{"compound": "WHfS4", "space_group": "P21", "system": "(100) facet, film 11.3 angstroms in thickness", "method": "DFT-PBEsol", "E_vac − E_CBM [eV]": 4.88}
{"compound": "IrMnCl6", "space_group": "C2", "system": "two-dimensional crystal, 1L", "method": "rev-vdW-DF2", "E_vac − E_CBM [eV]": 6.17}
{"compound": "GdNaSe2", "space_group": "R-3m", "system": "(11-20) facet, film 8.3 angstroms in thickness", "method": "DFT-PBEsol", "E_vac − E_CBM [eV]": 3.65}
{"compound": "GaSiO3", "space_group": "P-31m", "system": "(11-20) surface, 9.4 Å film", "method": "LAK", "E_vac − E_CBM [eV]": 3.64}
{"compound": "GeSbTe3", "space_group": "R-3", "system": "sheet, 1 layer", "method": "r2SCAN+D3(BJ)", "E_vac − E_CBM [eV]": 4.08}
{"compound": "CaSn2Te3", "space_group": "Immm", "system": "(010) surface, 9.4 Å film", "method": "DFT-r2SCAN", "E_vac − E_CBM [eV]": 3.51}
{"compound": "TlKSe3", "space_group": "Cmc21", "system": "(110) facet, film 18.0 angstroms in thickness", "method": "WC", "E_vac − E_CBM [eV]": 3.90}
{"compound": "HfCuNS", "space_group": "R-3m", "system": "(11-20) facet, film 5.4 angstroms in thickness", "method": "HSE12", "E_vac − E_CBM [eV]": 3.98}
{"compound": "AlBiO3", "space_group": "Pcca", "system": "(001) facet, film 4.9 angstroms in thickness", "method": "DFT-r2SCAN", "E_vac − E_CBM [eV]": 2.42}
{"compound": "RhSbS3", "system": "Ni substituting for Rh in a sheet, 1 in 8", "method": "HSE06+SOC", "remark": "doubtful", "E_vac − E_CBM [eV]": 5.56}
{"compound": "Ag4TeO5", "space_group": "I4/m", "system": "(001) facet, film 7.8 angstroms in thickness", "method": "r2SCAN+SOC", "E_vac − E_CBM [eV]": 5.25}
{"compound": "PtSnO4", "system": "two-dimensional crystal", "method": "HSEsol", "E_vac − E_CBM [eV]": 4.77}